Computed values

ilmenite-type NaNbO3 (R-3), (0001) surface by r²SCAN+rVV10 → γ_surf 0.57 J m-2
ZrTi2N (Cmmm) by G0W0@r²SCAN → τe at 2 eV (G₀W₀) 5.6 fs, hot-electron inelastic mean free path at 2 eV calculated with G0W0 2.1 nm, hot-electron inelastic mean free path at 5 eV calculated with G0W0 0.3 nm, G0W0 quasiparticle lifetime of holes 2 eV below the Fermi level 2.5 fs, hole λ_inel (2 eV, G₀W₀) 0.75 nm